r²SCAN+U+rVV10 predicts that CuMnO2F2 [Cmmm] has a net magnetization of 0.00 μB/atom.